First-principles data

According to rev-vdW-DF2, the decomposition of surface-bound MoOBr to surface-bound MoBr and oxygen adatom on Mo(321) (remark: this method missed its lab check; the barrier may be far too high, as the path may not begin at the reactant's lowest pose) has an activation energy (E_a) relative to the adsorbed reactant state of 0.65 eV.

According to PBE0-D3(BJ), the gas-phase reaction ZnH(NiPr2) → ZnH2 + iPrN=CMe2 (remark: not checked against measurements) has a reaction enthalpy ΔH_r at T = 298 K of 100.7 kJ mol⁻¹ and a reaction entropy at a temperature of 298 K and a pressure of 1 bar of 156 J/(mol K).

At the transition-state theory on rev-vdW-DF2//r2SCAN+rVV10 level, the reaction O-H* + MoO2Cl2 → O-MoO2Cl* + HCl at a full inhibitor layer of chlorotrimethylsilane (bound by SiMe3Cl + H* → SiC3H9* + HCl; 2.7 per nm²) on OH-terminated amorphous Al2O3 (7.2 OH nm⁻²) (1.11 nm² surface unit cell, gas-phase pressure of 10 Pa) (remark: not checked against measurements; one patch of a glass that a learned potential made; the slab has a lower form; with estimated vibrations) shows an Arrhenius activation energy of the surface reaction starting from the adsorbed state at 400 °C of 0.84 eV, a log10 of the forward rate constant from the adsorbed state (s⁻¹) at 400 °C of 7.0, a log10(k_−1/s⁻¹) for the reverse step at 400 °C of 8.7 and a log10 of the reaction probability per surface collision at 400 °C of -8.0.

According to B2GP-PLYP-D3(BJ)//ωB97X-D3(BJ), the gas-phase dissociative ionization e⁻ + MoOCl(OMe) → MoO(OMe) + Cl⁺ + 2 e⁻ (remark: not checked against measurements) has a thermochemical threshold at 0 K of 17.24 eV.

According to transition-state theory on r2SCAN+rVV10, tricarbonyl(trimethylenemethane)ruthenium adsorbed on a full inhibitor layer of butanethiol (bound by BuSH + OH* → C4H9S* + H2O; 2.7 per nm²) on OH-terminated amorphous TiO2 (4.1 OH nm⁻²) (1.46 nm² surface unit cell, gas-phase pressure of 10 Pa) (remark: not checked against measurements; one patch of a glass that a learned potential made; with estimated vibrations) has a log10 of the equilibrium site occupancy (fraction of sites) by the intact molecule at 250 °C, neglecting reactions of -7.2.

According to PBE0-D3(BJ)//ωB97X-D3(BJ), the gas-phase dissociative ionization e⁻ + NbF5(AsH3) → NbF4(AsH3)⁺ + F + 2 e⁻ (remark: not checked against measurements) has a thermochemical threshold at 0 K of 12.51 eV.

According to PBE0-D3(BJ), gaseous Hf(OH)(OMe)3 has a molecular dipole moment of 0.73 D, an E_HOMO of -7.57 eV, a calculated HOMO–LUMO gap of 7.24 eV, a zero-point vibrational energy (ZPVE) of 356.3 kJ mol⁻¹, a S⦵(298 K) of 530 J/(mol K) and a harmonic frequency of the strongest IR band of 1228 cm-1.

According to r2SCAN with HSE06 band edges, Zn_{i} in wurtzite indium mononitride (remark: a further charge may be stable; a lower state may be missing; this method missed its lab check) has a q_max (stable charge states) of 2 e and a q_min (lowest stable charge state) of 0.00 e.

At the r2SCAN-D4//ωB97X-D3(BJ) level, electron-impact dissociative attachment of GeCl3(OH) gas forming GeCl2(OH) and Cl⁻ (remark: not checked against measurements) shows a thermochemical threshold at 0 K of 0.21 eV.

At the r2SCAN + a wind-force scattering model level, the exchange of a host Lu atom with a neighboring Lu vacancy in lutetium monosilicide (space group Cmcm) (jump vector (-0.5, 0.22, -0.5) in fractional coordinates, jump length 3.58 Å) (remark: this method missed its lab check; its sign is often wrong in transition metals) shows a wind effective valence times resistivity, K, with the current parallel to the atomic jump (negative sign for a wind force along the electron flow) of -172 μΩ-cm, a product of wind effective charge and resistivity, K = ρZ*_wind, current along the a axis (negative if the atom is pushed with the electrons) of -307 μΩ-cm, a wind-force coefficient for electromigration, K = ρZ*_wind, with j ∥ b (negative = force in the direction of electron flow) of -168 μΩ-cm and a wind effective valence multiplied by resistivity, K, for current flow parallel to c (negative sign for a wind force along the electron flow) of -15 μΩ-cm.

At the RPBE//rev-vdW-DF2 level, the reaction Al(CH3)* + H* → Al* + CH4* on Al/Sc-terminated Al3Sc(111) (remark: this method puts whole depositions too far uphill) shows a ΔE_rxn (species adsorbed separately) of 0.21 eV.

According to r²SCAN, Si on Hf's site next to interstitial N in monoclinic HfO2 (space group P21/c) (charge -1, on the O site with 4 Hf at 2.14 to 2.25 Å, atom: O with 1 N at 1.45 Å and 2 Hf at 2.06 to 2.09 Å, 1.5 Å from the defect) has a ground-state Bader charge of O of -0.91 e and a Bader charge difference Δq of O (defective minus pristine crystal) of 0.44 e.

At the DD-PBE0 level, an O vacancy in amorphous Ga2O3 (mean over samples) (remark: a learned potential made the glass; not checked against measurements) shows a trap depth below E_C of the (+2/0) level, with the energetically preferred site taken for each charge of 0.82 eV.

At the ωB97X-D3(BJ) level, gaseous RhI⁻ (doublet, anion of: rhodium monoiodide) shows a distance between the rhodium and iodine atoms of 2.530 Å.

At the HSE06 (relaxed in HSE06) level, interstitial H in a-InGaZnO4 cooled at a rate of 270 K ps⁻¹ (avg. over sites) (remark: a learned potential made the glass; not checked against measurements) shows a smallest single-jump barrier for the proton to move to another O, charge +1 of 0.70 eV.

According to HSE06 (relaxed in HSE06), an interstitial O2 molecule in amorphous In-Ga-Zn oxide (In:Ga:Zn = 2:1:3) (at a site beside a void where it rests at charge 0 as a triplet O2 molecule, with O bonded to Zn at 2.29 Å, and O bonded to In at 2.55 Å, Fermi level at the conduction band minimum, against O2 gas) (remark: a learned potential made the glass; not checked against measurements, and a related check on crystals missed; without dispersion; one site in one model; includes a lasting rearrangement of the glass) has an energy required to form the defect in charge state -2 of 0.31 eV.